Simulation summary

monoclinic HfO2 (P21/c), vacancy of O, on the O site with 4 Hf neighbours at a mean 2.20 Å, net spin 0 μB at charge 0 and 1 μB at charge -1 | hybrid DFT (HSE06) (remark: the host also self-traps holes; such values missed their lab check) | PL FWHM (0 K, hole capture, initial charge -1) 0.47 eV